| compound | space group | method | formation energy [eV/atom] |
|---|---|---|---|
| GaAlSb₂ | P3m1 | DFT-PBEsol | -0.1 |